Compound  Symmetry  Method  Remark  ΔH_f [eV/atom]
Cu2InGaO4  P-3m1, trigonal  MACE-MPA-0 (machine-learned potential)  -  -1.33
Al3B3N4Sb2  P3m1, trigonal  revTPSS  doubtful: it includes the strain energy of another functional's geometry  0.08